Q: What does HSE06 give for the (110) face of strontium hexafluorogermanate (SrGeF6) (Fm-3m) (t_film = 11.9 Å)?
A: The surface energy is 0.5 J/m2.

Q: What does rev-vdW-DF2 give for the (100) face of TiNb3Hf2C6 (C2/m) (t_film = 9.5 Å) (remark: doubtful: it includes the strain energy of another functional's geometry)?
A: The surface energy is 3.8 J/m2.

Task: estimate the PBEsol result for the (001) surface of CsHg2GaTe4 (I222) (9.4 Å film).
Answer: surface energy 0.1 J/m2

Q: What does r2SCAN give for the (101) face of Ru5Ti4Ge (P4/mmm) (t_film = 11.9 Å)?
A: The surface energy is 2.9 J/m2.

Q: What does LDA give for the (100) face of Sr2Ca2SbBiO (I4mm) (t_film = 7.1 Å) (remark: doubtful: it includes the strain energy of another functional's geometry)?
A: The surface energy is 1.1 J/m2.

Q: What does HSE03 give for the (11-20) surface of MgCuAs (P3m1) (6.2 Å film) (remark: doubtful: it includes the strain energy of another functional's geometry)?
A: The surface energy is 0.7 J/m2.

Q: What does LDA give for the (100) face of nickel(II) selenide (NiSe) (P42/mnm) (t_film = 9.6 Å) (remark: doubtful: it includes the strain energy of another functional's geometry)?
A: The surface energy is 0.6 J/m2.

Task: estimate the PBEsol result for the (100) surface of ScMnRuSi2 (I-4m2) (5.8 Å film).
Answer: surface energy 2.3 J/m2

Q: What does r2SCAN+SOC give for the (110) face of Zn4Ag3Pt (P4/mmm) (t_film = 10.2 Å) (remark: doubtful: it includes the strain energy of another functional's geometry)?
A: The surface energy is 1.2 J/m2.

Q: What does optPBE-vdW give for the (110) surface of Ta2Ni3 (P4/nmm) (6.6 Å film) (remark: doubtful: it includes the strain energy of another functional's geometry)?
A: The surface energy is 2.3 J/m2.

Q: What does r2SCAN give for the (11-20) surface of V3CrAl2C2 (P3m1) (5.7 Å film) (remark: doubtful: it includes the strain energy of another functional's geometry)?
A: The surface energy is 2.8 J/m2.

Q: What does EAM (force field) give for the (110) face of Cu3NiPt (Imm2) (t_film = 8.4 Å)?
A: The surface energy is 2.0 J/m2.

Task: estimate the HSEsol result for the (101) face of Ti4SiBi2 (I4/mcm) (t_film = 6.6 Å) (remark: doubtful: it includes the strain energy of another functional's geometry).
Answer: surface energy 1.6 J/m2

Q: What does HSE12 give for the (100) face of GaCoMn (I4mm) (t_film = 4.4 Å) (remark: doubtful: it includes the strain energy of another functional's geometry)?
A: The surface energy is 1.6 J/m2.

Q: What does r2SCAN give for the (010) face of Ga3NPAs (Imm2) (t_film = 3.7 Å)?
A: The surface energy is 0.6 J/m2.

Task: estimate the r2SCAN result for the (110) face of MnTaTi2 (P4/mmm) (t_film = 12.6 Å).
Answer: surface energy 2.4 J/m2

Task: estimate the r2SCAN result for the (100) surface of Y6CSe3S2 (C2/m) (9.5 Å film).
Answer: surface energy 1.2 J/m2

Task: estimate the HSE06 result for the (110) face of In3Sc2 (P4/m) (t_film = 10.0 Å) (remark: doubtful: it includes the strain energy of another functional's geometry).
Answer: surface energy 1.3 J/m2

Q: What does HISS give for the (10-10) face of Ag6Sr2Ba (P6/mmm) (t_film = 21.4 Å) (remark: doubtful: it includes the strain energy of another functional's geometry)?
A: The surface energy is 0.7 J/m2.

Task: estimate the PET-OMat-S (machine-learned potential) result for the (100) face of Rh2Ge (Pnma) (t_film = 10.8 Å).
Answer: surface energy 1.7 J/m2

Q: What does r2SCAN give for the (10-10) face of Cd3SSeTe (P63mc) (t_film = 3.8 Å)?
A: The surface energy is 0.3 J/m2.

Q: What does WC give for the (001) face of tetragonal palladium difluoride (t_film = 3.5 Å) (remark: doubtful: it includes the strain energy of another functional's geometry)?
A: The surface energy is 0.7 J/m2.

Task: estimate the EAM (force field) result for the (10-11) face of Fe7Zr6 (R-3m) (t_film = 8.5 Å).
Answer: surface energy 2.6 J/m2

Task: estimate the HISS result for the (110) face of AuMoV2 (P4/mmm) (t_film = 4.4 Å) (remark: doubtful: it includes the strain energy of another functional's geometry).
Answer: surface energy 1.9 J/m2